Calculated properties

At the r²SCAN+rVV10 level, triclinic La10C4I15 (#2) shows a hyperbolic window width ΔE of 0.00 eV, a C* of 17, a CIELAB lightness of 57, an a* (+ red, − green) of -7, a b* (yellowness/blueness) of 16 and a smallest eigenvalue of the plasma frequency tensor of 0.11 eV.

At the r²SCAN level, orthorhombic ordered CaMg0.5Zn0.5 (#63) shows a hyperbolic window width ΔE of 0.00 eV, a C* of 4, a CIELAB lightness of 86.6, an a* (+ red, − green) of 0.00, a b* (yellowness/blueness) of 4 and a smallest eigenvalue of the plasma frequency tensor of 3.23 eV.

At the r²SCAN level, monoclinic Sc2AlN (#15) shows a hyperbolic window width ΔE of 0.00 eV, a C* of 1, a CIELAB lightness of 73, an a* (+ red, − green) of 0.00, a b* (yellowness/blueness) of -1 and a smallest eigenvalue of the plasma frequency tensor of 1.19 eV.

At the r²SCAN level, Ba2ScAs2 (Ibam) shows a hyperbolic window width ΔE of 0.05 eV, a C* of 8, a CIELAB lightness of 58, an a* (+ red, − green) of 0.00, a b* (yellowness/blueness) of -8 and a smallest eigenvalue of the plasma frequency tensor of 0.78 eV.

According to r²SCAN+rVV10, tetragonal CaMgBi (#129) has a hyperbolic window width ΔE of 0.00 eV, a C* of 10, a CIELAB lightness of 64, an a* (+ red, − green) of 3, a b* (yellowness/blueness) of -9 and a smallest eigenvalue of the plasma frequency tensor of 3.34 eV.

According to r²SCAN, monoclinic Pa3Ru7P4 (#12) has a hyperbolic window width ΔE of 0.00 eV, a C* of 0.0, a CIELAB lightness of 78.8, an a* (+ red, − green) of 0.00, a b* (yellowness/blueness) of 0.0 and a smallest eigenvalue of the plasma frequency tensor of 1.90 eV.

According to r²SCAN+D4, Ho4Ir3 (R-3m) has a hyperbolic window width ΔE of 0.00 eV, a C* of 10, a CIELAB lightness of 78, an a* (+ red, − green) of 0.00, a b* (yellowness/blueness) of 10 and a smallest eigenvalue of the plasma frequency tensor of 3.86 eV.

According to r²SCAN, orthorhombic Zr3RuO (#63) has a hyperbolic window width ΔE of 0.00 eV, a C* of 2, a CIELAB lightness of 77, an a* (+ red, − green) of 0.00, a b* (yellowness/blueness) of 2 and a smallest eigenvalue of the plasma frequency tensor of 2.77 eV.

According to r²SCAN+rVV10, cubic Pr3InO (#221) has a hyperbolic window width ΔE of 0.00 eV, a C* of 3, a CIELAB lightness of 81.7, an a* (+ red, − green) of -2, a b* (yellowness/blueness) of 2 and a smallest eigenvalue of the plasma frequency tensor of 4.03 eV.

According to r²SCAN+rVV10, trigonal Bi2Te (#164) has a hyperbolic window width ΔE of 0.00 eV, a C* of 4, a CIELAB lightness of 88, an a* (+ red, − green) of -3, a b* (yellowness/blueness) of -3 and a solar absorption efficiency of a flat surface of 34 %.

According to r²SCAN+rVV10, Sc4P3S (Cmmm) has a hyperbolic window width ΔE of 0.00 eV, a C* of 4, a CIELAB lightness of 66, an a* (+ red, − green) of -2, a b* (yellowness/blueness) of -3 and a smallest eigenvalue of the plasma frequency tensor of 4.11 eV.

According to r²SCAN, tetragonal W2AlSi3 (#99) has a hyperbolic window width ΔE of 0.00 eV, a C* of 3, a CIELAB lightness of 70.4, an a* (+ red, − green) of -1, a b* (yellowness/blueness) of -3 and a plasma frequency anisotropy ωp,mid/ωp,max along the principal axes of 1.

According to r²SCAN, monoclinic Fe2Ni3 (#12) has a hyperbolic window width ΔE of 0.00 eV, a C* of 2, a CIELAB lightness of 84, an a* (+ red, − green) of 0.00, a b* (yellowness/blueness) of 2 and a smallest eigenvalue of the plasma frequency tensor of 6.21 eV.

At the r²SCAN level, cubic Mo3Co2N (#213) shows a hyperbolic window width ΔE of 0.00 eV, a C* of 2, a CIELAB lightness of 83, an a* (+ red, − green) of 0.00, a b* (yellowness/blueness) of 2 and a smallest eigenvalue of the plasma frequency tensor of 1.71 eV.

According to r²SCAN, hexagonal Sr2Rh12Si7 (#174) has a hyperbolic window width ΔE of 0.00 eV, a C* of 2, a CIELAB lightness of 79, an a* (+ red, − green) of 0.00, a b* (yellowness/blueness) of 2 and a smallest eigenvalue of the plasma frequency tensor of 1.74 eV.

According to r²SCAN, orthorhombic HfZr2Bi3 (#63) has a hyperbolic window width ΔE of 0.00 eV, a C* of 4, a CIELAB lightness of 76, an a* (+ red, − green) of -1, a b* (yellowness/blueness) of 4 and a smallest eigenvalue of the plasma frequency tensor of 1.92 eV.

At the r²SCAN level, rhombohedral Sc2Ga2S (#166) shows a hyperbolic window width ΔE of 0.00 eV, a C* of 9, a CIELAB lightness of 78, an a* (+ red, − green) of -2, a b* (yellowness/blueness) of 9 and a smallest eigenvalue of the plasma frequency tensor of 3.90 eV.

According to r²SCAN, tetragonal NdCuAl3 (#107) has a hyperbolic window width ΔE of 0.00 eV, a C* of 0.0, a CIELAB lightness of 80, an a* (+ red, − green) of 0.00, a b* (yellowness/blueness) of 0.0 and a smallest eigenvalue of the plasma frequency tensor of 4.04 eV.

According to r²SCAN, tetragonal YPd5Al2 (#139) has a hyperbolic window width ΔE of 0.00 eV, a C* of 3.8, a CIELAB lightness of 74, an a* (+ red, − green) of 0.00, a b* (yellowness/blueness) of -4 and a smallest eigenvalue of the plasma frequency tensor of 3.23 eV.

At the r²SCAN level, tetragonal NdScGe (#139) shows a hyperbolic window width ΔE of 0.00 eV, a C* of 4, a CIELAB lightness of 74, an a* (+ red, − green) of 3, a b* (yellowness/blueness) of 2 and a smallest eigenvalue of the plasma frequency tensor of 1.48 eV.

According to r²SCAN, fluorite-type CoSi2 (Fm-3m) has a hyperbolic window width ΔE of 0.00 eV, a C* of 13, a CIELAB lightness of 57, an a* (+ red, − green) of 3, a b* (yellowness/blueness) of -13 and a smallest eigenvalue of the plasma frequency tensor of 6.55 eV.

At the r²SCAN level, tetragonal LaMnPN (#129) shows a hyperbolic window width ΔE of 0.00 eV, a C* of 3, a CIELAB lightness of 67, an a* (+ red, − green) of -3, a b* (yellowness/blueness) of 2 and a smallest eigenvalue of the plasma frequency tensor of 2.13 eV.

According to r²SCAN, filled β-Mn-type Mo3Ni2N has a hyperbolic window width ΔE of 0.00 eV, a C* of 1, a CIELAB lightness of 83.7, an a* (+ red, − green) of 0.00, a b* (yellowness/blueness) of 1 and a smallest eigenvalue of the plasma frequency tensor of 1.51 eV.

At the r²SCAN level, hexagonal SnNbSe2 (#187) shows a hyperbolic window width ΔE of 0.28 eV, a C* of 5, a CIELAB lightness of 70.2, an a* (+ red, − green) of 5, a b* (yellowness/blueness) of -1 and a smallest eigenvalue of the plasma frequency tensor of 1.96 eV.